{"formula": "orthorhombic-phase Hf₀.₅Zr₀.₅O₂ layer contacted on both sides by W(001), with oxygen added at 6.0 atoms nm⁻²", "case": "Hf atom (bonded to 6 O at 2.01 to 2.20 Å and 1 H at 2.30 Å; bonded to the added H; 3.0 Å into the orthorhombic Hf0.5Zr0.5O2 from the electrode's outer plane that the polarization points away from) at interstitial H (0.9 Å outside the electrode's outer plane that the polarization points away from) in a stack", "xc": "r2SCAN ΔSCF", "remark": "atoms' shifts narrowly missed their lab check; one small model of the interface; the stack has a lower, rebuilt form; the frozen core made Hf's shifts 21% too large in test molecules", "core-level Hf 4f binding-energy shift (relative to the same atom without the defect) [eV]": -0.01}
{"formula": "Hf₀.₅Zr₀.₅O₂ (orthorhombic, (100) orientation) on SiO₂ (amorphous)", "case": "Hf atom (bonded to 6 O at 2.02 to 2.34 Å; 2.1 Å from the defect's centre; 6.3 Å into the orthorhombic Hf0.5Zr0.5O2 from the interface) at an O vacancy (charge -2; 5.9 Å into the orthorhombic Hf0.5Zr0.5O2 from the interface) in a stack", "xc": "PBEsol ΔSCF on HSE06 geometries", "remark": "atoms' shifts narrowly missed their lab check; one small model of the interface; the alloy is an ordered stand-in; the frozen core made Hf's shifts 21% too large in test molecules", "core-level Hf 4f binding-energy shift (relative to the same atom without the defect) [eV]": -0.95, "initial-state part of the Hf 4f shift (relative to the same atom without the defect) [eV]": -0.38, "final-state (screening) part of the Hf 4f shift (relative to the same atom without the defect) [eV]": -0.57}
{"formula": "wurtzite AlN", "sg": "P63mc", "case": "Hf on Al's site next to interstitial H, charge 0, atom: Hf with 1 H at 1.85 Å and 4 N at 2.04 to 2.11 Å, part of the defect", "xc": "PBEsol ΔSCF on r2SCAN geometries", "remark": "such values missed their lab check, which had only other elements; the frozen core may make Hf's shifts 10 to 20% too large", "core-level Hf 4f binding-energy shift (relative to Hf on Al's site at charge +1) [eV]": -0.87}